Computed values

[HSE06 on r2SCAN geometries] a-InGaZnO4 model prepared by cooling at 3 K/ps, O atom (bonded to 2 In and 2 Zn at 2.00 to 2.25 Å), melt-quench model no. 4, without defects (remark: such values missed their lab check; a learned potential made the glass): quadrupole coupling C_Q of ¹⁷O = 1.97 MHz
[r2SCAN meta-GGA] amorphous mixed oxide of indium, gallium and zinc in the atomic proportions 1:3:2, O atom (bonded to 1 In and 2 Ga; 3.85 Å from the defect) at interstitial H (charge -1; as a hydroxyl; nearest metals Zn at 2.4 Å, In at 2.7 Å, In at 2.8 Å, Ga at 2.8 Å and Ga at 3.0 Å) (remark: such values missed their lab check; a learned potential made the glass; it may ionize in a larger cell; metals trap two of the electrons, and in HSE06 such forms are almost never as stable as charge +1): quadrupole coupling C_Q of ¹⁷O = -4.09 MHz, field-gradient asymmetry η = 0.72